First-principles data

SnMgO2, two-dimensional (2D) nanosheet, +1.5% uniaxial strain along a shortest lattice vector by r2SCAN meta-GGA (remark: doubtful) => ionization potential (IP) 3.69 eV
Bi3SbSe6, two-dimensional (2D) nanosheet, +1% uniaxial strain in its plane, at right angles to a shortest lattice vector by rSCAN (remark: doubtful) => ionization potential (IP) 6.00 eV
SnAsSe, two-dimensional (2D) nanosheet by HSE06@PBE => ionization potential (IP) 6.25 eV
H2ZnO2, two-dimensional (2D) nanosheet, +0.5% biaxial strain in its plane by HSE06 hybrid DFT => ionization potential (IP) 5.04 eV
ZnSnBr6, sheet by RPBE+D3 => ionization potential (IP) 7.06 eV
WS2, two-dimensional (2D) nanosheet by DFT (PBE) => ionization potential (IP) 5.71 eV
Sc2SeTe2, sheet by DFT (PBEsol) (remark: doubtful) => ionization potential (IP) 5.26 eV
ordered MoS0.5Se1.5, two-dimensional (2D) nanosheet, -1% uniaxial strain in its plane, at right angles to a shortest lattice vector by DFT (PBEsol) (remark: doubtful) => ionization potential (IP) 5.31 eV